Relaxed structures from a DFT study of Se on As's site at the As core of the Lomer edge dislocation in GaAs (F-43m)

They can include metastable forms and reference structures, such as a clean host or a free molecule. Learned potentials proposed many of the starting structures, and made any amorphous part.

The defect in the dipole's cell (As279Ga280Se, net moment 1 μB), relaxed in r2SCAN:
560
Lattice="19.9079 -20.1493 -2.0116 19.9108 20.1493 1.9971 0 0 16.0337" pbc="T T T"
Ga 19.98 -18 -0.012
As 22.066 -16.561 -0.01
As 18.104 -16.506 -0.011
Ga 24.437 -12.279 -0.01
Ga 20.445 -12.25 -0.009
Ga 16.548 -12.145 -0.007
Ga 12.63 -11.99 -0.005
As 26.514 -10.877 -0.01
As 18.534 -10.758 -0.007
As 22.456 -10.812 -0.01
As 10.614 -10.685 -0.003
As 14.636 -10.688 -0.006
Ga 8.635 -6.683 -0.003
Ga 12.596 -6.682 -0.005
Ga 16.494 -6.572 -0.007
Ga 20.361 -6.481 -0.01
Ga 24.37 -6.471 -0.012
Ga 28.466 -6.364 -0.007
Ga 32.583 -6.362 -0.008
As 10.615 -5.368 -0.004
As 6.731 -5.231 -0.004
As 14.501 -5.231 -0.006
As 18.348 -5.043 -0.008
As 22.309 -5.032 -0.011
As 26.344 -4.976 -0.013
As 34.7 -4.965 -0.008
As 30.526 -4.831 -0.001
Ga 9.4 -1.242 -0.005
Ga 11.834 -1.243 -0.004
Ga 5.562 -0.826 -0.002
Ga 15.671 -0.825 -0.007
Ga 1.555 -0.745 0
Ga 19.68 -0.744 -0.007
Ga 23.714 -0.699 -0.006
Ga 37.343 -0.699 -0.012
Ga 27.801 -0.623 -0.003
Ga 33.257 -0.622 -0.006
As 19.624 -19.399 1.997
Ga 18.306 -15.093 1.997
Ga 22.271 -15.138 1.996
As 20.34 -13.671 1.996
As 24.355 -13.732 1.995
As 16.486 -13.521 1.998
Ga 18.529 -9.365 1.997
Ga 22.453 -9.367 1.995
Ga 26.5 -9.387 1.994
Ga 30.525 -9.391 1.994
Ga 10.615 -9.341 2
Ga 14.624 -9.341 1.998
As 8.607 -8.025 2.001
As 12.622 -8.024 1.999
As 16.575 -7.941 1.998
As 20.467 -7.903 1.996
As 24.46 -7.928 1.994
As 28.51 -7.866 1.994
Ga 10.616 -4.035 2
Ga 6.85 -3.871 2
Ga 14.384 -3.871 1.998
Ga 18.15 -3.631 1.996
Ga 22.113 -3.602 1.993
Ga 26.198 -3.525 1.99
Ga 34.847 -3.508 1.995
Ga 30.512 -3.333 2.01
As 8.793 -2.516 1.999
As 12.44 -2.518 2
As 5.13 -2.217 2.003
As 16.103 -2.217 1.998
As 20.033 -2.15 1.998
As 24.032 -2.119 1.999
As 37.023 -2.118 1.993
As 28.181 -2.019 2.005
As 32.865 -1.986 2.019
Ga 8.193 1.911 2.001
Ga 13.041 1.911 1.998
Ga 4.073 2.099 2.002
Ga 17.162 2.1 1.995
Ga 21.164 2.151 1.993
Ga 25.096 2.213 1.995
Ga 35.967 2.211 1.978
Ga 28.732 2.659 2.009
Ga 32.298 2.692 1.968
As 10.616 3.112 1.999
As 6.253 3.471 2.001
As 14.98 3.471 1.998
As 19.076 3.59 1.996
As 23.04 3.643 1.994
As 26.733 3.948 1.979
As 34.317 3.934 1.991
As 30.507 4.223 2.024
Ga 8.603 7.726 2.001
Ga 12.631 7.726 1.999
Ga 16.704 7.871 1.998
Ga 20.695 7.901 1.996
Ga 24.59 8.006 1.994
Ga 28.509 8.158 1.995
As 10.617 9.254 2
As 14.627 9.274 1.999
As 18.684 9.34 1.998
As 22.605 9.395 1.995
As 26.503 9.461 1.995
Ga 24.649 13.577 1.994
Ga 16.768 13.686 2
Ga 20.78 13.669 1.995
As 18.833 15.119 1.995
As 22.793 15.106 1.995
Ga 19.98 -18 4.007
As 22.066 -16.561 4.002
As 18.104 -16.506 4.005
Ga 24.436 -12.279 4
Ga 20.445 -12.249 4.002
Ga 16.548 -12.145 4.004
Ga 12.63 -11.99 4.003
As 26.513 -10.877 3.999
As 18.534 -10.757 4.002
As 22.455 -10.811 4
As 10.614 -10.685 4.004
As 14.636 -10.688 4.003
Ga 8.635 -6.683 4.005
Ga 12.596 -6.682 4.003
Ga 16.493 -6.572 4.003
Ga 20.361 -6.48 4.001
Ga 24.369 -6.47 3.999
Ga 28.461 -6.368 3.998
Ga 32.587 -6.365 3.997
As 10.615 -5.367 4.004
As 6.731 -5.23 4.005
As 14.501 -5.231 4.003
As 18.348 -5.043 4.001
As 22.308 -5.03 4
As 26.343 -4.975 3.998
As 34.704 -4.967 3.996
As 30.524 -4.843 3.997
Ga 9.402 -1.245 4.004
Ga 11.832 -1.246 4.005
Ga 5.577 -0.826 4.007
Ga 15.657 -0.826 4.002
Ga 1.592 -0.747 4.008
Ga 19.646 -0.747 4.001
Ga 23.631 -0.704 4
Ga 37.438 -0.713 3.995
Ga 27.665 -0.627 3.998
Ga 33.468 -0.585 3.996
As 7.764 0.53 4.006
As 13.469 0.53 4.003
As 3.71 0.697 4.008
As 17.524 0.697 4.001
As 21.522 0.751 4
As 25.499 0.812 4
As 35.591 0.821 3.995
As 29.015 1.331 3.998
Se 31.935 1.312 3.997
Ga 10.617 4.639 4.005
Ga 6.411 4.914 4.006
Ga 14.823 4.914 4.003
Ga 18.871 5.012 4.001
Ga 22.835 5.057 4.001
Ga 26.664 5.299 3.999
Ga 34.382 5.308 3.996
Ga 30.524 5.564 3.997
As 8.585 6.221 4.005
As 12.648 6.221 4.004
As 16.785 6.418 4.003
As 20.8 6.48 4.001
As 24.653 6.631 3.999
As 28.511 6.822 3.998
As 32.534 6.824 3.996
Ga 14.641 10.764 4.004
Ga 18.687 10.784 4.002
Ga 22.611 10.787 4
Ga 26.516 10.807 3.999
As 16.68 12.225 4.003
As 20.673 12.249 4.001
As 24.566 12.209 3.999
As 12.63 12.286 4.005
Ga 19.033 16.547 3.998
Ga 22.995 16.518 4
As 21.112 18 4.002
As 19.571 -19.403 6.006
Ga 18.305 -15.093 6.01
Ga 22.27 -15.138 6.007
As 20.339 -13.671 6.007
As 24.355 -13.733 6.005
As 16.485 -13.521 6.009
Ga 18.529 -9.365 6.007
Ga 22.453 -9.367 6.005
Ga 26.499 -9.387 6.003
Ga 30.525 -9.391 6.001
Ga 10.615 -9.342 6.008
Ga 14.624 -9.342 6.007
As 8.607 -8.025 6.01
As 12.622 -8.024 6.007
As 16.574 -7.941 6.007
As 20.467 -7.903 6.006
As 24.46 -7.928 6.004
As 28.51 -7.866 6.002
Ga 10.616 -4.035 6.009
Ga 6.85 -3.871 6.011
Ga 14.384 -3.871 6.009
Ga 18.149 -3.632 6.007
Ga 22.113 -3.602 6.007
Ga 26.198 -3.525 6.006
Ga 34.847 -3.507 5.997
Ga 30.512 -3.332 5.985
As 8.793 -2.516 6.009
As 12.44 -2.518 6.01
As 5.131 -2.217 6.011
As 16.102 -2.217 6.006
As 20.032 -2.15 6.004
As 24.032 -2.119 6.001
As 37.023 -2.117 5.997
As 28.181 -2.019 5.991
As 32.865 -1.986 5.973
Ga 8.193 1.911 6.011
Ga 13.041 1.911 6.008
Ga 4.073 2.099 6.014
Ga 17.162 2.1 6.007
Ga 21.164 2.151 6.008
Ga 25.096 2.213 6.004
Ga 35.967 2.211 6.011
Ga 28.731 2.659 5.987
Ga 32.297 2.692 6.025
As 10.616 3.112 6.01
As 6.253 3.471 6.011
As 14.98 3.471 6.008
As 19.076 3.59 6.007
As 23.04 3.643 6.007
As 26.733 3.948 6.018
As 34.317 3.934 6.001
As 30.507 4.224 5.971
Ga 8.602 7.726 6.01
Ga 12.631 7.726 6.009
Ga 16.704 7.871 6.007
Ga 20.696 7.901 6.006
Ga 24.59 8.006 6.004
Ga 28.509 8.158 6.001
As 10.617 9.253 6.009
As 14.627 9.274 6.008
As 18.684 9.34 6.007
As 22.605 9.395 6.004
As 26.503 9.461 6.003
Ga 24.649 13.578 6.004
Ga 16.771 13.684 6.007
Ga 20.78 13.67 6.006
As 18.834 15.122 6.006
As 22.794 15.107 6.005
Ga 19.96 -18.003 8.011
As 22.053 -16.564 8.009
As 18.082 -16.513 8.01
Ga 24.436 -12.279 8.009
Ga 20.444 -12.249 8.011
Ga 16.546 -12.146 8.013
Ga 12.626 -11.997 8.006
As 26.513 -10.877 8.007
As 18.532 -10.758 8.012
As 22.455 -10.811 8.009
As 10.615 -10.685 8.011
As 14.632 -10.693 8.009
Ga 8.636 -6.684 8.014
Ga 12.596 -6.683 8.012
Ga 16.493 -6.574 8.013
Ga 20.361 -6.48 8.01
Ga 24.37 -6.471 8.01
Ga 28.466 -6.364 8.003
Ga 32.583 -6.361 8.001
As 10.615 -5.368 8.013
As 6.731 -5.231 8.015
As 14.501 -5.232 8.013
As 18.347 -5.044 8.011
As 22.309 -5.031 8.011
As 26.344 -4.976 8.009
As 34.7 -4.964 8.001
As 30.526 -4.831 7.995
Ga 9.4 -1.242 8.013
Ga 11.833 -1.243 8.013
Ga 5.562 -0.825 8.016
Ga 15.671 -0.825 8.011
Ga 1.555 -0.745 8.016
Ga 19.68 -0.744 8.009
Ga 23.714 -0.699 8.005
Ga 37.343 -0.699 8.002
Ga 27.801 -0.623 8
Ga 33.257 -0.623 7.999
As 7.756 0.529 8.015
As 13.477 0.529 8.011
As 3.689 0.695 8.017
As 17.544 0.695 8.009
As 21.572 0.746 8.008
As 25.607 0.82 8.004
As 35.449 0.819 8.004
As 29.271 1.339 7.996
As 31.763 1.325 7.993
Ga 10.617 4.639 8.014
Ga 6.41 4.914 8.016
Ga 14.824 4.914 8.012
Ga 18.872 5.012 8.012
Ga 22.836 5.056 8.011
Ga 26.659 5.313 8.016
Ga 34.383 5.304 8.009
Ga 30.525 5.539 7.978
As 8.585 6.221 8.014
As 12.648 6.221 8.013
As 16.785 6.418 8.012
As 20.801 6.48 8.011
As 24.648 6.637 8.014
As 28.52 6.816 8
As 32.529 6.814 7.997
Ga 14.641 10.764 8.012
Ga 18.687 10.785 8.012
Ga 22.612 10.786 8.009
Ga 26.517 10.807 8.008
As 16.68 12.225 8.012
As 20.673 12.249 8.01
As 24.567 12.209 8.008
As 12.631 12.286 8.012
Ga 19.033 16.547 8.014
Ga 22.995 16.518 8.011
As 21.112 18 8.008
As 19.563 -19.405 10.014
Ga 18.297 -15.097 10.014
Ga 22.265 -15.14 10.013
As 20.333 -13.674 10.013
As 24.352 -13.734 10.012
As 16.476 -13.527 10.015
Ga 18.528 -9.365 10.015
Ga 22.453 -9.367 10.013
Ga 26.501 -9.385 10.01
Ga 30.525 -9.39 10.009
Ga 10.616 -9.344 10.017
Ga 14.62 -9.348 10.016
As 8.609 -8.026 10.018
As 12.622 -8.026 10.016
As 16.571 -7.945 10.016
As 20.467 -7.903 10.014
As 24.46 -7.928 10.013
As 28.512 -7.863 10.008
Ga 10.616 -4.034 10.017
Ga 6.848 -3.869 10.018
Ga 14.385 -3.869 10.017
Ga 18.155 -3.629 10.014
Ga 22.123 -3.597 10.012
Ga 26.213 -3.517 10.011
Ga 34.836 -3.514 10.008
Ga 30.521 -3.35 10.007
As 8.793 -2.515 10.017
As 12.44 -2.517 10.018
As 5.126 -2.217 10.02
As 16.106 -2.217 10.014
As 20.041 -2.15 10.013
As 24.05 -2.116 10.011
As 37.001 -2.116 10.007
As 28.214 -2.02 10.008
As 32.833 -2.018 10.006
Ga 8.188 1.91 10.019
Ga 13.046 1.91 10.016
Ga 4.062 2.098 10.021
Ga 17.172 2.099 10.014
Ga 21.183 2.146 10.013
Ga 25.121 2.204 10.011
Ga 35.933 2.206 10.01
Ga 28.79 2.673 10.005
Ga 32.256 2.674 10
As 10.616 3.111 10.018
As 6.247 3.47 10.019
As 14.986 3.47 10.016
As 19.089 3.586 10.014
As 23.06 3.637 10.013
As 26.766 3.926 10.011
As 34.282 3.923 10.007
As 30.523 4.269 10.004
Ga 8.602 7.726 10.018
Ga 12.631 7.727 10.017
Ga 16.705 7.871 10.016
Ga 20.697 7.902 10.015
Ga 24.59 8.009 10.017
Ga 28.515 8.153 10.005
As 10.617 9.254 10.017
As 14.627 9.274 10.017
As 18.685 9.34 10.016
As 22.605 9.397 10.016
As 26.508 9.457 10.01
Ga 24.65 13.576 10.014
Ga 16.768 13.686 10.015
Ga 20.78 13.67 10.016
As 18.833 15.12 10.017
As 22.794 15.106 10.015
Ga 19.96 -18.003 12.017
As 22.053 -16.564 12.017
As 18.082 -16.513 12.017
Ga 20.444 -12.25 12.016
Ga 24.437 -12.279 12.015
Ga 16.546 -12.147 12.017
Ga 12.625 -11.998 12.027
As 26.514 -10.875 12.015
As 18.532 -10.759 12.017
As 22.455 -10.813 12.015
As 10.615 -10.686 12.023
As 14.632 -10.693 12.022
Ga 8.635 -6.683 12.022
Ga 12.596 -6.682 12.02
Ga 16.494 -6.573 12.018
Ga 20.364 -6.478 12.017
Ga 24.374 -6.466 12.015
Ga 28.467 -6.368 12.015
Ga 32.582 -6.367 12.014
As 10.615 -5.368 12.021
As 6.731 -5.23 12.022
As 14.501 -5.231 12.02
As 18.349 -5.043 12.017
As 22.313 -5.028 12.017
As 26.351 -4.971 12.015
As 34.697 -4.968 12.013
As 30.524 -4.843 12.014
Ga 9.4 -1.241 12.021
Ga 11.834 -1.242 12.021
Ga 5.559 -0.825 12.024
Ga 15.674 -0.825 12.019
Ga 1.549 -0.744 12.025
Ga 19.685 -0.744 12.018
Ga 23.72 -0.699 12.016
Ga 37.332 -0.698 12.012
Ga 27.811 -0.621 12.015
Ga 33.237 -0.619 12.013
As 7.754 0.529 12.023
As 13.478 0.529 12.02
As 3.685 0.694 12.025
As 17.548 0.694 12.018
As 21.578 0.745 12.017
As 25.615 0.817 12.017
As 35.437 0.817 12.011
As 29.279 1.34 12.015
As 31.767 1.341 12.013
Ga 10.617 4.638 12.021
Ga 6.408 4.913 12.023
Ga 14.826 4.913 12.02
Ga 18.877 5.01 12.018
Ga 22.844 5.052 12.018
Ga 26.677 5.297 12.015
Ga 34.371 5.296 12.013
Ga 30.525 5.566 12.014
As 8.584 6.221 12.022
As 12.649 6.221 12.021
As 16.789 6.416 12.02
As 20.807 6.477 12.018
As 24.662 6.625 12.016
As 28.516 6.825 12.015
As 32.534 6.825 12.013
Ga 14.64 10.766 12.02
Ga 18.686 10.786 12.019
Ga 22.61 10.79 12.018
Ga 26.521 10.802 12.016
As 16.678 12.227 12.019
As 24.57 12.206 12.017
As 12.629 12.289 12.019
As 20.671 12.251 12.019
Ga 22.989 16.52 12.018
Ga 19.02 16.554 12.019
As 21.102 18 12.018
As 19.571 -19.404 14.022
Ga 18.305 -15.093 14.018
Ga 22.27 -15.138 14.019
As 20.339 -13.672 14.02
As 24.355 -13.732 14.019
As 16.485 -13.522 14.022
Ga 18.529 -9.366 14.021
Ga 22.453 -9.368 14.019
Ga 26.501 -9.386 14.02
Ga 30.525 -9.39 14.019
Ga 10.615 -9.342 14.026
Ga 14.624 -9.342 14.023
As 8.607 -8.025 14.026
As 12.622 -8.025 14.024
As 16.575 -7.942 14.023
As 20.467 -7.904 14.02
As 24.46 -7.929 14.018
As 28.512 -7.863 14.021
Ga 10.616 -4.034 14.025
Ga 6.848 -3.869 14.026
Ga 14.385 -3.869 14.024
Ga 18.155 -3.63 14.021
Ga 22.123 -3.597 14.021
Ga 26.213 -3.517 14.02
Ga 34.836 -3.514 14.018
Ga 30.521 -3.35 14.021
As 8.793 -2.516 14.025
As 12.44 -2.518 14.025
As 5.126 -2.217 14.028
As 16.106 -2.217 14.023
As 20.041 -2.15 14.022
As 24.05 -2.116 14.022
As 37.001 -2.115 14.017
As 28.214 -2.02 14.022
As 32.833 -2.018 14.02
Ga 8.188 1.91 14.027
Ga 13.046 1.91 14.024
Ga 4.062 2.098 14.028
Ga 17.172 2.099 14.022
Ga 21.183 2.146 14.021
Ga 25.121 2.204 14.022
Ga 35.933 2.206 14.013
Ga 28.79 2.673 14.024
Ga 32.256 2.674 14.027
As 10.616 3.111 14.025
As 6.247 3.47 14.027
As 14.986 3.47 14.024
As 19.089 3.586 14.022
As 23.06 3.637 14.022
As 26.766 3.926 14.02
As 34.282 3.923 14.018
As 30.524 4.269 14.024
Ga 8.603 7.727 14.025
Ga 12.631 7.727 14.024
Ga 16.704 7.872 14.023
Ga 20.696 7.902 14.02
Ga 24.59 8.008 14.015
Ga 28.515 8.152 14.025
As 10.617 9.255 14.025
As 14.627 9.276 14.024
As 18.684 9.34 14.023
As 22.605 9.396 14.018
As 26.508 9.457 14.022
Ga 24.649 13.578 14.019
Ga 16.767 13.686 14.024
Ga 20.777 13.674 14.023
As 18.828 15.124 14.023
As 22.792 15.107 14.021
As 7.756 0.529 16.031
As 13.477 0.529 16.028
As 3.689 0.694 16.033
As 17.544 0.695 16.026
As 21.572 0.746 16.026
As 25.607 0.82 16.029
As 35.449 0.819 16.018
As 29.271 1.339 16.033
As 31.763 1.325 16.034
Ga 10.617 4.639 16.028
Ga 6.41 4.914 16.03
Ga 14.823 4.914 16.027
Ga 18.871 5.012 16.025
Ga 22.836 5.056 16.023
Ga 26.659 5.313 16.015
Ga 34.383 5.303 16.017
As 8.585 6.222 16.029
As 12.648 6.222 16.028
As 16.785 6.418 16.026
As 20.801 6.48 16.025
As 24.648 6.636 16.018
As 28.52 6.815 16.03
As 32.529 6.814 16.03
Ga 14.64 10.766 16.029
Ga 18.686 10.785 16.027
Ga 22.611 10.786 16.024
Ga 26.517 10.806 16.024
As 16.678 12.226 16.029
As 20.673 12.248 16.025
As 24.567 12.209 16.023
As 12.63 12.288 16.032
Ga 22.989 16.52 16.025
Ga 19.02 16.554 16.027
As 21.102 18 16.026
Ga 30.525 5.539 16.05
